Simulation summary

According to HSE06@PBE, the (10-10) surface of wurtzite ZnS in P63mc (13.1 Å film) has an electron affinity of 3.31 eV. Measurements on ZnS (cubic, F-43m) find an electron affinity of 3.9 eV (298 K). According to PBE, the NaCl-type TlBr (0 0 1) surface (16.9 Å film) has an electron affinity of 2.95 eV. At the HSE06 level, a sheet of Ga2SeS shows an electron affinity of 3.59 eV. At the PBE level, the (1 0 0) facet of stishovite (SiO2) (8.5 Å film) shows an electron affinity of 4.08 eV. As measured, SiO2 (amorphous) has an electron affinity of 0.9 eV (298 K). According to revPBE, the B2NP (11-20) surface in R3m (7.3 Å film) has an electron affinity of 4.74 eV. According to PBE, the PdSeS (1 0 0) surface in Pca2_1 (11.7 Å film) has an electron affinity of 4.56 eV. According to r2SCAN+D3(BJ), a sheet of W2S3Se in Pm (1 layer) has an electron affinity of 3.82 eV. At the HSE06@PBE level, the beta-Si3N4 (0001) surface (5.9 Å film) shows an electron affinity of 3.41 eV. In the lab, Si3N4 (amorphous) shows an electron affinity of 2.1 eV.